Formula & Space group & Method & Remark & Excess enthalpy over a mechanical mixture of Cmmm Hf$_{4}$PtCu and Cmmm Zr$_{4}$PtCu [meV atom⁻¹] \\
\hline
Cu$_{2}$HfPt$_{2}$Zr$_{7}$ & Cm, #8 & r²SCAN & doubtful: the cells may differ in a second way, such as a distortion that only some of them made, so their differences needn't come from the stated change & 0.287 \\